At the DFT (r2SCAN) level, La8Ir4Au (R-3m) shows a volume-normalized absorption cross section of a small nanosphere in water (400–700 nm) of 20 μm²/μm³ and a volume-normalized absorption cross section of a small nanosphere in water (700–1350 nm) of 6.9 μm²/μm³. According to DFT (r2SCAN), MgHf2Mn (P4/mmm) has a formation enthalpy of 0.07 eV/atom. At the DFT (r2SCAN) level, Sr<sub>2</sub>SiS<sub>4</sub> (Pnma, no. 62) shows a Si 3p orbital occupancy per atom of 2.2, a S 3p orbital occupancy per atom of 5.1 and a normalized first moment of the occupied S 3p projected density of states about the VBM of -1.94 eV. At the r²SCAN+U level, NiMgSi<sub>2</sub>O<sub>6</sub> (C2/c, no. 15) shows a bulk modulus divided by modulus of rigidity of 1.62, a longitudinal sound velocity of 7.92 km/s, a transverse elastic wave velocity v<sub>t</sub> of 4.61 km/s, an average sound velocity of 5.12 km/s, a Debye temperature of 706 K and a κ<sub>L</sub>,min of 2.1 W/m-K. According to r²SCAN shifted to the HSE06 gap, Bi2MgO5 (P21/c) has a zero-frequency electronic refractive index of 2.23, an ε<sub>∞</sub> of 4.98, a refractive index at 589 nm of 2.50, a long-wavelength birefringence of 0.204, an optical anisotropy Δn (589 nm) of 0.380 and an E<sub>onset</sub> (direct absorption, α = 1/μm) of 2.28 eV. According to hybrid DFT (HSE06), MgEr<sub>2</sub>S<sub>4</sub> (Fd-3m, no. 227) (remark: 4f levels left out) has a computed band gap E<sub>g</sub> of 2.80 eV. When MgEr2S4 (monoclinic) is measured, the band gap is 2.38 eV (single crystal). At the r²SCAN+rVV10 level, NdNaSe<sub>2</sub> (R-3m, no. 166) shows a bulk modulus divided by modulus of rigidity of 1.54, a longitudinal sound velocity of 3.90 km/s, a transverse elastic wave velocity v<sub>t</sub> of 2.30 km/s, an average sound velocity of 2.55 km/s, a Debye temperature of 254 K and a κ<sub>L</sub>,min of 0.53 W/m-K. At the r²SCAN+rVV10 shifted to the HSE06 gap level, CdCaBaSb<sub>2</sub> (Cmc2<sub>1</sub>, no. 36) shows a computed energy difference ΔE (absorption onset minus band gap) of 0.58 eV, an E<sub>onset</sub> (direct absorption, α = 10/μm) of 2.09 eV, a direct absorption coefficient at 589 nm of 10 per μm and a photovoltaic efficiency limit of a 0.5 μm film from direct optical transitions of 16.7 %. At the r²SCAN+rVV10 level, TiY<sub>2</sub>K<sub>2</sub>S<sub>6</sub> (C2/m, no. 12) shows an energy separation between the two highest valence bands of 0.00 eV. At the r²SCAN + SOC level, C<sub>10</sub>H<sub>21</sub>Cl<sub>2</sub>N<sub>3</sub>OPt (P-1, no. 2) shows a r2SCAN-calculated gap including spin-orbit effects of 3.48 eV. At the r²SCAN+rVV10 level, CuAgBr<sub>4</sub> (C2/c, no. 15) shows an energy above the ground-state hull of 11 meV atom⁻¹, a crystal binding energy relative to isolated atoms of 2.56 eV/atom and a volumetric mass density of 5.05 g/cm³. At the DFT (r2SCAN) level, Ni<sub>2</sub>Zr<sub>2</sub>Mg (P4/mbm, no. 127) shows an EFG V<sub>zz</sub> (Mg) of 1.35 ×10²¹ V/m², a η of the EFG at Mg of 0.00, a modulus of the magnesium nuclear quadrupole coupling e²Qq/h of 6.50 MHz, a highest Mg NQR frequency of 1.95 MHz, an EFG V<sub>zz</sub> (Zr) of -5.62 ×10²¹ V/m² and a η of the EFG at Zr of 0.07. According to DFT (r2SCAN), Sn<sub>2</sub>In<sub>6</sub>Ba (P4/mmm, no. 123) has a CIELAB lightness L* of 90, a CIELAB a* of -1, a CIE 1976 b* coordinate of 2 and a colour coordinate C* (CIELAB) of 2. At the r²SCAN+U level, RaNiCm<sub>2</sub>O<sub>5</sub> (Immm, no. 71) shows an average volume per atom of 14.9 Å³ per atom. At the DFT (r2SCAN) level, AgCu<sub>7</sub> (Pmmm, no. 47) shows an electronic density of states at the Fermi level N(E<sub>F</sub>) of 0.28 per eV per atom. At the DFT (r2SCAN) level, Ag<sub>6</sub>RaSe<sub>4</sub> (I4/mmm, no. 139) shows an Ag 4d orbital occupancy per atom of 9.9, a mean energy of the filled silver 4d states measured from the Fermi level of -3.97 eV, a Se 4p orbital occupancy per atom of 5.0 and a mean energy of the filled selenium 4p states measured from the Fermi level of -3.09 eV. According to DFT (r2SCAN), VGaSr<sub>2</sub>O<sub>6</sub> (Fm-3m, no. 225) has an electron band mass of 1.90 m_0. At the DFT (r2SCAN) level, Co<sub>4</sub>LaCaSi<sub>2</sub> (P-6m2, no. 187) shows an avg. Bader charge (Ca) of 1.38 e, an avg. Bader charge (La) of 1.37 e, an avg. Bader charge (Co) of -0.46 e and an avg. Bader charge (Si) of -0.46 e. According to DFT (r2SCAN), Pt<sub>2</sub>PdIrBa<sub>8</sub> (Cmmm, no. 65) has a Pt 5d orbital occupancy per atom of 9.5 and a mean energy of the filled platinum 5d states measured from the Fermi level of -2.73 eV. According to DFT (r2SCAN), MnBeKSe<sub>3</sub> (Cmcm, no. 63) has a K 3p orbital occupancy per atom of 6.0, a mean energy of the filled potassium 3p states measured from the Fermi level of -14.37 eV, a Mn 3d orbital occupancy per atom of 5.3, a mean energy of the filled manganese 3d states measured from the Fermi level of -3.48 eV, a Se 4p orbital occupancy per atom of 4.7 and a mean energy of the filled selenium 4p states measured from the Fermi level of -2.90 eV. According to r²SCAN+U, PuCs<sub>2</sub>O<sub>2</sub>F<sub>4</sub> (C2/m, no. 12) has a width of the fully spin-polarized energy window below the VBM of 0.49 eV and an onset of opposite-spin states above the bottom of the conduction band of 0.38 eV. According to DFT (r2SCAN), Ru3AlGe2 (P4/mmm) has a shear modulus G of 84.9 GPa, a tensile modulus of 227 GPa, a Poisson's coefficient ν of 0.34, a volumetric mass density of 9.79 g/cm³, a bulk modulus (K) of 232 GPa and a universal elastic anisotropy index of 1.4. At the DFT (r2SCAN) level, Li2CdSn (F-43m) shows a Cd 4d partial density of states at the Fermi level per eV per Cd atom of 0.002, a Sn 5s partial density of states at the Fermi level per eV per Sn atom of 0.011 and a Sn 5p partial density of states at the Fermi level per eV per Sn atom of 0.050. According to DFT (r2SCAN), Hf2IrAu3 (P4mm) has an electronic density of states at the Fermi level N(E<sub>F</sub>) of 0.43 per eV per atom.